Simulation summary

Sc₃IrGa₂Al₃, (10-10)-oriented slab, about 12 Å thick (on the ordered crystal's own axes), with Sn for the outermost Ga by hybrid DFT (HSE06) → theoretical energy band gap 0.00 eV
Rh₄CoAl₅ (#123) by hybrid DFT (HSE06) → theoretical energy band gap 0.00 eV
MgScRhPt (F-43m), (110) surface, 4.5 Å film by hybrid DFT (HSE06) → theoretical energy band gap 0.00 eV
V₅MnRu₄(101) surface (#123), 11.5 Å film by BEEF-vdW → theoretical energy band gap 0.00 eV
CrMnAl₂(110) surface (#99), 10.2 Å film by hybrid DFT (HSE06) → theoretical energy band gap 0.00 eV
HfTa2MoC4 (C2/m), (010) surface, 6.3 Å film by HSE12+SOC → theoretical energy band gap 0.00 eV
Y₅ScN₆ (#12) by M05 → theoretical energy band gap 1.77 eV
Ti4Zn (Fmmm) by DFT-PBEsol → theoretical energy band gap 0.00 eV